Simulation summary

Formula; Symmetry; System; Functional; Result
(100)-oriented Na14Li surface; P42/mnm, #136; -; DFT-r2SCAN; surface formation energy 0.2 J m⁻²
(001)-oriented Sc2S3 surface; P21/m, #11; -; r2SCAN+rVV10; surface formation energy 0.2 J m⁻²
β-BiFeO3; Pnma; (120) surface; r2SCAN+U; VBM depth below vacuum 5.7 eV
Ta6Pd16Si7; Fm-3m; -; DFT-r2SCAN; "crystallographic density Dx 11.58 g cm⁻³; decomposition energy (negative if stable) 158 meV per atom; cohesive energy 5.50 eV atom⁻¹; electronic density of states at the Fermi level N(EF) 0.58 per eV per atom"